DFT results

single Sb adatom at an A step (with a square microfacet) of Cu(111); transition-state theory on r2SCAN+rVV10 (remark: this method missed its lab check on barriers; only a scale, as the barrier is under 3 kT); adatom jump rate per path on the terrace at 25 °C 2.2e+11 s⁻¹; adatom jump rate per path on the terrace at 100 °C 3.3e+11 s⁻¹; adatom jump rate per path on the terrace at 250 °C 5.2e+11 s⁻¹; adatom jump rate per path on the terrace at 400 °C 6.8e+11 s⁻¹
single Ru adatom at an A step (with a square microfacet) of Pd(111); transition-state theory on r2SCAN+rVV10 with PBEsol's prefactor (remark: this method missed its lab check on barriers; the adatom is metastable, as it's lower once it enters or rearranges the surface; the slab's magnetism may be an artefact; only a scale, as the barrier is under 3 kT); adatom jump rate per path on the terrace at 100 °C 1.9e+11 s⁻¹; adatom jump rate per path on the terrace at 250 °C 3.9e+11 s⁻¹; adatom jump rate per path on the terrace at 400 °C 5.9e+11 s⁻¹
single Nb atom adsorbed at the B step edge (triangular microfacet) of Zn(0001); transition-state theory on PBEsol (remark: the same calculation in r2SCAN+rVV10 missed its lab check on barriers; the prefactor is assumed, and may be tenfold off); adatom jump rate per path on the terrace at 25 °C 0.00040 s⁻¹; adatom jump rate per path on the terrace at 100 °C 0.90 s⁻¹; adatom jump rate per path on the terrace at 250 °C 6400 s⁻¹; adatom jump rate per path on the terrace at 400 °C 940000 s⁻¹
single Hf adatom at a densely packed step edge of V(110); transition-state theory on RPBE with PBEsol's prefactor (remark: the same calculation in r2SCAN+rVV10 missed its lab check on barriers); adatom jump rate per path on the terrace at 25 °C 1e+10 s⁻¹; adatom jump rate per path on the terrace at 100 °C 2.7e+10 s⁻¹